Calculated properties

- Sc in place of one Ta atom 1.3 Å below the Al-terminated Al3Ta(110) surface: rev-vdW-DF2 Δz of Sc from the topmost clean-surface atoms (positive outward) -1.08 Å, shift of Sc from its lattice site 0.18 Å, minimum Sc–Al interatomic distance 2.73 Å, Bader charge on Sc 1.11 e, largest shift in a host atom's position 0.11 Å